Compound & Space group & Functional & Result & experiment \\
\hline
NbAgNa2Se4 & I-42m, No. 121 & DFT-r2SCAN & hole mass (in the ab plane) 0.54 m_e; hole mass (along c) 2.5 m_e & - \\
MoNdBa2O6 & C2/m, No. 12 & r²SCAN+U & hole mass (along b) 3.3 m_e; hole mass (normal to the ab plane) 3.4 m_e; hole mass (along a) 39 m_e & - \\
CoLiP2O7 & P2_1, No. 4 & r²SCAN+U & hole mass (along a) 2.8 m_e & - \\
ErTl3I6 & C2, No. 5 & r²SCAN+rVV10 & hole mass (along b) 0.48 m_e; hole mass (normal to the bc plane) 0.58 m_e; hole mass (along c) 1.4 m_e & - \\
NaMn(SCN)3·3H2O & P-3, No. 147 & r²SCAN+rVV10 & hole mass (in the ab plane) 19 m_e & - \\
NpCoRbN3 & P-1, No. 2 & DFT-r2SCAN & hole mass (at 4° from the normal to the bc plane) 0.37 m_e; hole mass (at 4° from [01−1]) 4.2 m_e & - \\
Tl2UO8Te2 & P2_1/c, No. 14 & r²SCAN+rVV10 & hole mass (along a) 2.2 m_e; hole mass (along b) 2.9 m_e; hole mass (normal to the ab plane) 9.7 m_e & - \\
InSrTlF6 & Imma, No. 74 & DFT-r2SCAN & hole mass (along a) 2.3 m_e; hole mass (along c) 6.4 m_e; hole mass (along b) 10 m_e & - \\
LaClF2 & Cmcm, No. 63 & DFT-r2SCAN & hole mass (along c) 1.1 m_e; hole mass (along b) 20 m_e & - \\
SnLiNaAs2 & C2/m, No. 12 & r²SCAN+rVV10 & hole mass (along b) 0.21 m_e; hole mass (at 18° from [101]) 3.7 m_e; hole mass (at 7° from [10−1]) 14 m_e & - \\
Sn2Ni3Li5O10 & P-1, No. 2 & r²SCAN+U & hole mass (at 10° from [101]) 2.0 m_e; hole mass (at 16° from the normal to the ac plane) 3.0 m_e; hole mass (at 24° from [10−1]) 5.9 m_e & - \\
ZGP (ZnGeP2) & P-4m2, No. 115 & DFT-r2SCAN & hole mass (in the ab plane) 0.32 m_e; hole mass (along c) 0.40 m_e & ZnGeP2 (I-42d): hole mass 0.5 m_e (260 to 430 K, transport); ZnGeP2 (chalcopyrite, I-42d): hole mass 0.5 m_e \\
PbCo(SeO4)2 & C2/m & r²SCAN+U & hole mass (at 14° from the normal to the ab plane) 4.9 m_e; hole mass (along b) 15 m_e; hole mass (at 14° from a) 41 m_e & - \\
PbCl2-type tin(II) chloride & - & r²SCAN+rVV10 & hole mass (along c) 1.3 m_e; hole mass (along a) 1.5 m_e; hole mass (along b) 2.6 m_e & - \\
C12H13N3O & P-1, No. 2 & r²SCAN+rVV10 & hole mass (at 2° from c) 4.1 m_e; hole mass (at 20° from [111]) 13 m_e & - \\
IrNiSe6 & P-1, No. 2 & DFT-r2SCAN & hole mass (at 24° from [1−1−1]) 0.75 m_e; hole mass (at 20° from the normal to the bc plane) 3.5 m_e; hole mass (at 19° from b) 5.0 m_e & - \\
In3MnNa3Cl8 & R-3m, No. 166 & r²SCAN+U+rVV10 & hole mass (in the ab plane) 5.4 m_e; hole mass (along c) 0.63 m_e & - \\
arsenic dioxide (AsO2) & P-1, No. 2 & r²SCAN+rVV10 & hole mass (at 16° from the normal to the ab plane) 1.7 m_e; hole mass (at 19° from b) 2.2 m_e; hole mass (at 19° from the normal to the bc plane) 4.5 m_e & - \\
C15H12N4O4 & P-1, No. 2 & r²SCAN+rVV10 & hole mass (at 16° from a) 16 m_e; hole mass (at 24° from [111]) 37 m_e & - \\
MnTa2P6O21 & P2_1/c, No. 14 & r²SCAN+U & hole mass (along b) 18 m_e & - \\
ScPbCsCl6 & P312, No. 149 & r²SCAN+rVV10 & hole mass (in the ab plane) 12 m_e; hole mass (along c) 33 m_e & - \\
NbScLaNaO6 & C2/m, No. 12 & DFT-r2SCAN & hole mass (along b) 2.1 m_e; hole mass (at 10° from c) 4.0 m_e; hole mass (at 10° from the normal to the bc plane) 8.1 m_e & - \\
potassium dichloroargentate (KAgCl2) & P2_1/c, No. 14 & r²SCAN+rVV10 & hole mass (at 3° from [10−1]) 2.6 m_e; hole mass (along b) 2.7 m_e; hole mass (at 3° from [101]) 6.3 m_e & - \\
La2GeS5 & P2_1/c, No. 14 & DFT-r2SCAN & hole mass (at 19° from [10−1]) 0.58 m_e; hole mass (along b) 1.4 m_e; hole mass (at 17° from [101]) 4.8 m_e & - \\
IrYLaO6 & P-31c, No. 163 & DFT-r2SCAN & hole mass (in the ab plane) 3.9 m_e; hole mass (along c) 4.8 m_e & - \\
FrNaHgF6 & P312 & DFT-r2SCAN & hole mass (in the ab plane) 33 m_e & - \\
VMgAc2O6 & R-3, No. 148 & r²SCAN+U & hole mass (in the ab plane) 17 m_e; hole mass (along c) 18 m_e & - \\
NiAgNa2F6 & P2_1/c, No. 14 & r²SCAN+U & hole mass (normal to the ab plane) 0.87 m_e; hole mass (along b) 3.4 m_e; hole mass (along a) 4.0 m_e & - \\
HoO4N & Pcca, No. 54 & r²SCAN+rVV10 & hole mass (along a) 1.6 m_e; hole mass (along c) 1.6 m_e & - \\
iron(II) ultraphosphate (FeP4O11) & P2_1/c, No. 14 & r²SCAN+U & hole mass (at 17° from [101]) 40 m_e & - \\
ScLaTe3 & Pnma, No. 62 & r²SCAN+rVV10 & hole mass (along b) 0.18 m_e; hole mass (along c) 0.57 m_e; hole mass (along a) 0.62 m_e & - \\
Ba4GaCN5 & P2_1/c, No. 14 & DFT-r2SCAN & hole mass (along c) 1.1 m_e; hole mass (along b) 1.3 m_e & - \\